Computed values

## Lu7 Pd2 Te2 in Imm2
r2SCAN meta-GGA results
DOS at E<sub>F</sub>: 0.77 per eV per atom